We ran rev-vdW-DF2 on CdZnAsPS$_{6}$ (P1) (remark: doubtful: it includes the strain energy of another functional's geometry) and found that its energy of mixing from CdZnP2S6 and CdZnAs2S6 in the C2 structure is 3.506 meV/atom.

When the (11-20) surface of YLuO3 (P3m1) (3.6 Å film) is calculated with revPBE, the calculated smallest direct gap is 3.424 eV.

We ran PBE+D3(BJ) on a neutral Se interstitial in Pt2Se3Te (P-3m1) (36-atom cell) and found that its density of states within about 0.4 eV of the Fermi level is 0.319 states/eV per atom.

When ordered Ta$_{0.5}$Nb$_{1.5}$Mo (P$\bar{3}$m1) is calculated with PET-OMat-S (machine-learned potential), the formation energy is -0.05 eV per atom.